First-principles data

At the r2SCAN meta-GGA level, the (110) surface of TiRhCoAl (P4mm) (6.4 Å film) shows a DOS within ~0.2 eV of E_F of 0.466 states/eV per atom.

According to DFT (PBE), the (110) surface of Ti (Fm-3m) (7.2 Å film) has a DOS within ~0.2 eV of E_F of 1.608 states/eV per atom.

At the DFT (PBE) level, the HfNbCN (11-20) surface (R3m) (4.8 Å slab) shows a DOS within ~0.2 eV of E_F of 0.473 states/eV per atom.

At the DFT-LDA level, the tetragonal diiron boride (101) surface (4.8 Å slab) shows a DOS within ~0.2 eV of E_F of 0.835 states/eV per atom, a spin polarization P close to the Fermi level of -41.52 % and a maximum atom-resolved spin moment of 2.608 μ_B.